DFT results

With transition-state theory on r2SCAN+rVV10, we obtain for the reaction C6H6 → C6H5* + H* (by C-H scission, on the surface's metal atoms) on bare (100) face of TiN (at a gas pressure of 10 Pa, in a 1.16 nm² simulation cell) (remark: this method missed its lab check on sticking probabilities; its electronic state is in doubt) a Arrhenius activation energy of the reaction from the adsorbed state (250 °C) of 1.71 eV, a log10 of the prefactor of the reaction from the adsorbed state in s⁻¹ (250 °C) of 13.0, a log10 of the rate constant of the reaction from the adsorbed state in s⁻¹ (250 °C) of -3.4, a log10 of the reverse rate constant in s⁻¹ (250 °C) of 5.8 and a log10 of the reaction probability per collision (250 °C) of -12.1. Calculations on the reaction HfCp(OMe)3 → C8H13HfO3* + H* (by C-H scission; HfCp(OMe)3 = (cyclopentadienyl)trimethoxohafnium) on bare (0001) face of ruthenium (at a gas pressure of 10 Pa, in a 1.01 nm² simulation cell) with transition-state theory on rev-vdW-DF2//r2SCAN+rVV10 (remark: this method missed its lab check on sticking probabilities; crowded by its periodic images) yield a Arrhenius activation energy of the reaction from the adsorbed state (250 °C) of 0.38 eV, a log10 of the rate constant of the reaction from the adsorbed state in s⁻¹ (250 °C) of 9.3, a log10 of the reverse rate constant in s⁻¹ (250 °C) of 7.6 and a log10 of the reaction probability per collision (250 °C) of 0.0. With transition-state theory on rev-vdW-DF2//r2SCAN+rVV10, we obtain for the reaction OMe* + aniline → NHPh* + MeOH on α-cristobalite SiO2(101) with 4.9 OCH3 per nm² (1.63 nm² cell, gas at 10 Pa) (remark: this method missed its lab check on sticking probabilities) a Arrhenius activation energy of the reaction from the adsorbed state (250 °C) of 1.86 eV, a log10 of the rate constant of the reaction from the adsorbed state in s⁻¹ (250 °C) of -7.4, a log10 of the reverse rate constant in s⁻¹ (250 °C) of -1.9 and a log10 of the reaction probability per collision (250 °C) of -19.9. With transition-state theory on rev-vdW-DF2//r2SCAN+rVV10, we obtain for the reaction HfCpCl3 → C5H4Cl3Hf* + H* (by C-H scission; HfCpCl3 = trichloro(cyclopentadienyl)hafnium) at a full inhibitor layer of butanethiol (bound by BuSH → C4H9* + S* + ½ H2; 2.7 per nm²) on bare (110) face of tungsten (at a gas pressure of 10 Pa, in a 1.48 nm² simulation cell) (remark: not checked against measurements; the inhibitors move aside, over an unknown barrier; with estimated vibrations) a Arrhenius activation energy of the reaction from the adsorbed state (250 °C) of 1.18 eV, a log10 of the rate constant of the reaction from the adsorbed state in s⁻¹ (250 °C) of 0.8, a log10 of the reverse rate constant in s⁻¹ (250 °C) of 3.8 and a log10 of the reaction probability per collision (250 °C) of -11.5. With transition-state theory on ωB97M-V//r2SCAN+rVV10, we obtain for the reaction O-H* + Hf(OtBu)4 → O-Hf(OtBu)3* + tBuOH (Hf(OtBu)4 = tetrakis(tert-butoxo)hafnium) on amorphous Al₂O₃ surface bearing 7.2 OH groups per nm² (at a gas pressure of 10 Pa, in a 2.22 nm² simulation cell) (remark: r2SCAN+rVV10 missed its lab check on sticking probabilities; an approximate top, which may be no true saddle; includes a surface proton's move; one patch of a glass that a learned potential made; other bonds change too; the slab has a lower form) a Arrhenius activation energy of the reaction from the adsorbed state (250 °C) of 0.18 eV and a log10 of the rate constant of the reaction from the adsorbed state in s⁻¹ (250 °C) of 10.5. With transition-state theory on ωB97M-V//r2SCAN+rVV10, we obtain for the reaction NMe3 → C3H9N* (in which the surface's N-Si bond parts; NMe3 = trimethylamine) on NH₂/NH-terminated amorphous Si₃N₄ (4.3 NH₂/nm², 4.3 NH/nm²) (at a gas pressure of 10 Pa, in a 1.16 nm² simulation cell) (remark: r2SCAN+rVV10 missed its lab check on sticking probabilities; its edge-sharing tetrahedra may be unusually reactive; one patch of a glass that a learned potential made; the slab has a lower form) a Arrhenius activation energy of the reaction from the adsorbed state (250 °C) of 1.28 eV, a log10 of the rate constant of the reaction from the adsorbed state in s⁻¹ (250 °C) of -1.1 and a log10 of the forward rate per site in s⁻¹, ignoring the reverse reaction (250 °C) of -7.8. With transition-state theory on ωB97M-V//r2SCAN+rVV10, we obtain for the reaction [C2H3O2]* + HfCl4 → Cl* + [C2H3O2]HfCl3* at a full inhibitor layer of acetic acid (bound by AcOH + OH* → C2H3O2* + H2O; 6.7 per nm²), less one molecule per cell, on amorphous HfO2 with 6.7 OH per nm² (1.19 nm² cell, gas at 10 Pa) (remark: not checked against measurements; an unconfirmed saddle; one patch of a glass that a learned potential made; with estimated vibrations) a Arrhenius activation energy of the reaction from the adsorbed state (250 °C) of 1.43 eV, a log10 of the rate constant of the reaction from the adsorbed state in s⁻¹ (250 °C) of -0.6 and a log10 of the forward rate per site in s⁻¹, ignoring the reverse reaction (250 °C) of -0.6. Calculations on the reaction Ru(PhEt)(Et-chd) → C16H21Ru* + H* (by C-H scission; Ru(PhEt)(Et-chd) = (1-ethyl-1,4-cyclohexadiene)(ethylbenzene)ruthenium) on bare (110) face of molybdenum (at a gas pressure of 10 Pa, in a 1.12 nm² simulation cell) with transition-state theory on rev-vdW-DF2//r2SCAN+rVV10 (remark: this method missed its lab check on sticking probabilities; crowded by its periodic images; the adsorbed molecule has a nearly broken bond) yield a Arrhenius activation energy of the reaction from the adsorbed state (250 °C) of 0.31 eV and a log10 of the rate constant of the reaction from the adsorbed state in s⁻¹ (250 °C) of 10.8.